We ran DFT-PBE on ScAlN2 (space group #156) and found that its calculated widest band gap in the vicinity of the Fermi level is 3.294 eV and its calculated highest occupied to lowest unoccupied eigenvalue gap is 3.294 eV.
We ran LAK on a neutral Li-on-Ag antisite defect in Li3Ag (space group #225) (32-atom supercell) and found that its N(E) within ~0.4 eV of EF is 0.350 states/eV per atom.
When a neutral C interstitial in CsSrGa4H4 (space group P2/m) (40-atom cell) is calculated with DFT-PBEsol, the largest host-atom relaxation distance is 2.676 Å.
We ran DFT-PBEsol on the neutral In self-interstitial in ScInSi2O7 (space group #5) (33-atom supercell, referenced to the pure elements) and found that its formation enthalpy is 4.33 eV.
When substitutional F on the O site in cubic strontium titanium oxide (substitution level 1/24) is calculated with SevenNet-l3i5 (machine-learned potential), the energy of substitution is -0.68 eV.
When the (10-11) surface of dhcp Al (space group P63/mmc) (7.8 Å film) is calculated with DFT-PBEsol, the N(E) within ~0.2 eV of EF is 0.433 states/eV per atom.
We ran DFT-PBE on L12 Pd3Pt (space group #221) and found that its GH is 48.14 GPa, its isotropic Young's modulus in the Voigt–Reuss–Hill (VRH) scheme is 133.1 GPa, its ΔE_mix vs. Fm-3m Pt and Fm-3m Pd is -20.56 meV atom⁻¹, its ν (Hill average) is 0.383, its vL (polycrystal) is 4.265 km s⁻¹ and its polycrystalline transverse sound velocity is 1.859 km s⁻¹.
We ran PET-OMat-S (machine-learned potential) on a neutral missing O atom (site 1 of 2) in disodium peroxide (space group #189) (36-atom cell, Na-rich growth conditions) and found that its formation enthalpy is -1.00 eV.
When Y6ScGaN8 (space group C2/m) is calculated with PET-OMat-S (machine-learned potential), the GH is 93.27 GPa, the isotropic Young's modulus in the Voigt–Reuss–Hill (VRH) scheme is 233.6 GPa and the ν (Hill average) is 0.252.
When TiZrO4 (space group #119) is calculated with DFT-r2SCAN, the mean atomic volume is 12.9 Å3/atom.
We ran DFT (LDA) on zinc-blende gallium(III) antimonide (110) (6.5 Å slab) and found that its electron work function is 4.88 eV. In experiments on it, the work function is 4.76 eV (single crystal, (110) face, p-type).
When AuTl2 (101) (space group #140) (6.8 Å slab) is calculated with SevenNet-0 (machine-learned potential), the surface energy γ is 0.21 J m⁻².
When Zn2SSe (010) (space group #26) (20.5 Å slab) is calculated with PBE0@PBE, the calculated smallest direct gap is 3.323 eV.
When substitutional Cl on the Se site (site 1 of 2) in rhombohedral indium(II) selenide (substitution level 1/14) is calculated with PBE+D3(BJ), the energy of substitution is 0.43 eV.
We ran DFT-r2SCAN on a (11-20) film of CaSi2 (about 8 Å thick) and found that its electron work function is 3.90 eV.
We ran DFT-PBEsol on In4NP2As (11-20) (space group #160) (6.1 Å slab) and found that its E_vac − E_CBM is 4.48 eV.
We ran SCAN on InAl2As3 (100) (space group #119) (6.2 Å slab) (remark: doubtful: it includes the strain energy of another functional's geometry) and found that its surface energy γ is 0.81 J m⁻².
When ZrTi3O8 (space group #121) is calculated with DFT-r2SCAN (remark: doubtful: the cell and its end members may not have kept one structure), the formation energy referenced to the P42/nmc phases of ZrO2 and TiO2 is -5.288 meV atom⁻¹.
When cubic indium(III) arsenide (110) (space group #216) (13.1 Å slab) is calculated with DFT-r2SCAN, the E_vac − E_CBM is 4.34 eV. Experimentally, it has an electron affinity of 4.9 eV (single crystal, (110) face, photoelectric threshold minus gap).
When substitutional S on the Se site in a sheet of Sb2SeTe2 (substitution level 1/7) is calculated with DFT-PBEsol, the calculated widest band gap in the vicinity of the Fermi level is 0.746 eV and the calculated highest occupied to lowest unoccupied eigenvalue gap is 0.746 eV.
When a neutral missing Al atom in RhCoAl2 (space group #123) (32-atom supercell) is calculated with DFT-PBE, the N(E) within ~0.4 eV of EF is 0.337 states/eV per atom, the total magnetic moment per cell is 0.003 μB and the largest single-site spin moment (m_max) is 0.001 μB.
We ran HSE06@PBE on Ga2AlPAs2 (space group #119) and found that its calculated energy band gap is 2.10 eV.
We ran DFT-r2SCAN on a nanosheet of Bi4Sb2Te9 and found that its E_vac − E_CBM is 4.36 eV.
We ran SevenNet-0 (machine-learned potential) on substitutional Ga on the Sn site in SnSi2Ge3 (space group #156) (substitution level 1/4) and found that its energy of substitution is -0.39 eV.